An Al-on-N antisite defect (Al_N) in AlN (aluminum nitride) (charge +3, spin 1/2, about C1 symmetry, nucleus: Al with 3 N at 1.83 to 1.87 Å and 1 Al at 2.54 Å, 2.54 Å from the atom with the most spin) was studied in PBEsol on HSE06 geometries (remark: this charge is never the stable one), where its ²⁷Al quadrupolar coupling constant equals 13.9 MHz and its spin density integrated over the atom's Voronoi cell equals 0.096 electrons.
Zr on Al's site in alpha-Al2O3 (R-3c) (charge 0, spin 1/2, about C1 symmetry, nucleus: Al with 6 O at 1.84 to 2.01 Å, 3.5 Å from the atom with the most spin) was studied in DD-PBE0 on HSE06 geometries, where its ²⁷Al quadrupolar coupling constant equals -6.10 MHz and its spin density integrated over the atom's Voronoi cell equals 0.005 electrons.